Calculated properties

Q: What does a learned potential, quasi-harmonic to first order, on a structure that the potential relaxed and DFT didn't give for Zn4SeS3 (I-42m)?
A: The thermal expansion coefficient along the c axis at 300 K from a machine-learned potential is 5.8 ×10⁻⁶ K⁻¹.